First-principles data

Formula; Symmetry; Theory; Result
WLa2O6; No. 15; r²SCAN; "hole mass (along c) 1.2 m_e; hole mass (normal to the bc plane) 49 m_e"
C13H14Cl2N2Pb; No. 11; r2SCAN+rVV10; "hole mass (at 4° from a) 2.4 m_e; hole mass (along b) 9.1 m_e; hole mass (at 4° from the normal to the ab plane) 15 m_e"